Computed values

At the HSE06 level, Ruddlesden-Popper O4SnSr2 in I4/mmm, No. 139 (-1% uniaxial strain parallel to [110]) shows a ⟨ε⊥⟩ of 0.261 %.